{"compound": "InB2AlP4", "space_group": "Amm2", "method": "PET-MAD-S 1.6+D3(BJ) (machine-learned potential)", "lowest zone-center optical phonon frequency (negative if imaginary) [cm⁻¹]": 68.58}
{"compound": "Sn2PtS4Se2", "system": "nanosheet, -1.6% biaxial strain in its plane", "method": "DFT-r2SCAN", "CBM depth below vacuum [eV]": 4.79}
{"compound": "orthorhombic TiSO5", "space_group": "#62", "method": "HSEsol", "calculated minimum direct band gap [eV]": 3.584}
{"compound": "orthorhombic Pd3Ni3Si2", "space_group": "#47", "method": "DFT-PBEsol", "formation energy [eV atom⁻¹]": -0.44}